Crystal; System; Theory; Remark; Polarization switching barrier [meV per 4-atom cell]
an SnS-type monolayer of SnSiS2 (Si and S above, Sn and S below); uniform polarization reversal at fixed lattice; r2SCAN+rVV10; "not checked against measurements; the gap closes away from the polar form, so it's sensitive to the k-mesh"; 821.62